Simulation summary

[r2SCAN+D4] Bi2Sb4Te6Se3 (space group P-3m1, #164): formation enthalpy = -0.2 eV/atom